Simulation summary

PdAlTe4 in C2/m
functional: PBEsol+DMFT
highest long-lived on-site d-electron moment in the paramagnetic (PM) phase: 0.009 μB
largest equal-time local magnetic moment of any d shell: 0.824 μB
QP mass enhancement: 1.004